Calculated properties

| Crystal | Symmetry | Theory | Result |
|---|---|---|---|
| MnCoPtZn | F-43m | r2SCAN | nearest neighbours (Co–Zn) 2.60 Å; nearest neighbours (Mn–Pt) 2.60 Å |
| C₂₄H₂₂N₄O₈S₂ | P-1 | r2SCAN+rVV10 | nearest neighbours (H–O) 0.97 Å; nearest neighbours (H–N) 1.05 Å; nearest neighbours (C–H) 1.08 Å; nearest neighbours (C–O) 1.25 Å; nearest neighbours (C–N) 1.34 Å; nearest neighbours (C–C) 1.37 Å |
| ZnGeF4 | P-1 | r2SCAN+rVV10 | nearest neighbours (Ge–F) 1.86 Å; nearest neighbours (Zn–F) 1.89 Å |
| TiTc | Pm-3m | r2SCAN | nearest neighbours (Ti–Tc) 2.68 Å |
| Y₁₂Cu₆Ga | Im-3 | r2SCAN | nearest neighbours (Cu–Cu) 2.43 Å; nearest neighbours (Y–Cu) 2.73 Å; nearest neighbours (Y–Ga) 3.45 Å |
| InSn2Bi | I-42d | r2SCAN+rVV10 | nearest neighbours (In–Sn) 2.82 Å; nearest neighbours (Sn–Bi) 2.95 Å |
| Ba₃Zn₂In₂Ge₄ | P-3m1 | r2SCAN | nearest neighbours (Zn–Ge) 2.60 Å; nearest neighbours (In–Ge) 2.72 Å; nearest neighbours (Ba–Ge) 3.35 Å |
| CsBiN | C2/m | r2SCAN+rVV10 | nearest neighbours (N–N) 1.12 Å; nearest neighbours (Cs–N) 3.17 Å; nearest neighbours (Bi–Bi) 3.21 Å |